{"formula": "magnesium tin sulfide (MgSnS₃)", "sg": "C2/m", "case": "temperature: 300", "xc": "Boltzmann equation in PET-MAD (on a structure that the potential relaxed and DFT didn't)", "orientationally averaged κph at T = 300 K from the BTE with MLIP force constants [W/m-K]": 1.50, "κL along the highest-κL direction (BTE, MLIP, 300 K) [W/m-K]": 2.30, "lowest principal lattice thermal conductivity (LTC) at 300 K from a phonon BTE calculation with a machine learning potential (MLP) [W/m-K]": 0.70, "κph anisotropy ratio (max/min, 300 K, MLFF + BTE)": 3.13, "average isotopically pure lattice thermal conductivity at 300 K (BTE, machine-learning potential) [W/m-K]": 1.50, "mode-averaged relative phonon linewidth ⟨Γ/ω⟩ (MLFF + BTE, 300 K) [%]": 5.6}